Calculated properties

Nb₂Mo₅ (I4/mmm), under uniaxial strain of +0.8% in the [110] direction by HSE06 hybrid DFT => theoretical band gap 0.00 eV